Computed values

Q: What does r2SCAN+rVV10 give for BiSbTe3 [P2/m]?
A: The volume is 34 Å³ per atom.

Q: What does r2SCAN+rVV10 give for C4H5CdN3O6 [P21/c]?
A: The energy above hull is 127 meV/atom, the cohesive energy is 4.76 eV/atom and the density is 2.61 g/cm³.

Task: estimate the r2SCAN result for the NaAu2 (1 1 1) surface [Fd-3m] (top layer a half layer of Au, then Na).
Answer: outer atoms move out from slab middle (Au) 0.00 Å

Q: What does HSE06 give for the Cs2Ni(NO3)4 (0 1 0) surface [P-1] (top layer O (out of 3 O), then N, 2 O (out of 3 O) and O, from the bulk band edges)?
A: The electron affinity is 2.8 eV.

Q: What does HSE06 give for a titanium self-interstitial in PbTiO3 [C2/c] (remark: further charges may be stable)?
A: The transition level above valence band (+4/+3) is 2.30 eV, the transition level below conduction band (+4/+3) is 1.56 eV, the transition level above valence band (+3/+2) is 3.06 eV, the transition level below conduction band (+3/+2) is 0.79 eV, the transition level above valence band (+2/+1) is 3.44 eV and the transition level below conduction band (+2/+1) is 0.41 eV.

Task: estimate the HSE06 result for a tin-on-magnesium antisite defect in Ag2MgSnS4 [P-42m] (remark: further charges may be stable).
Answer: transition level above valence band (+2/+1) 0.82 eV, transition level below conduction band (+2/+1) 0.78 eV, transition level above valence band (+1/0) 0.86 eV and transition level below conduction band (+1/0) 0.73 eV

Q: What does HSE06 give for diffusion of interstitial manganese in LaAlO3 [R-3c] (rhombohedral, q = 0, unpaired electrons: 1)?
A: The migration barrier (along [1 2 -1]) is 2.12 eV.

Task: estimate the r2SCAN with HSE06 band edges result for a selenium-on-fluorine antisite defect in BaAgSeF [P4/nmm] (optimal growth conditions for forming the defect) (remark: further charges may be stable).
Answer: formation energy with Fermi level in mid gap 2.20 eV

Task: estimate the HSE06 result for a carbon–germanium defect pair (C_Al–Ge_Al) in sapphire (Al2O3).
Answer: binding energy (positive if they attract) (C_Al(+1) + Ge_Al(+1) → C_Al–Ge_Al(+2)) 0.47 eV, binding energy (positive if they attract) (C_Al(0) + Ge_Al(+1) → C_Al–Ge_Al(+1)) 0.81 eV and binding energy (positive if they attract) (C_Al(-1) + Ge_Al(+1) → C_Al–Ge_Al(0)) 1.09 eV

Q: What does r2SCAN give for the Rb2LiLa(BO3)2 (0 1 0) surface [P2_1/c] (top layer 2 O, then B)?
A: The filled surface states above valence top is 1.17 eV, the empty surface states below conduction bottom is 0.54 eV and the tensile surface stress averaged over directions is -0.1 N/m.

Q: What does r2SCAN+rVV10 with HSE06 band edges give for a fluorine-site vacancy in Ca2BiF [P2_1/c]?
A: The emission width at 300 K (electron capture at charge +1) is 0.37 eV.

Q: What does r2SCAN give for La5Ti4O15 [P-3c1]?
A: The net magnetic moment is 0.0 μB per atom.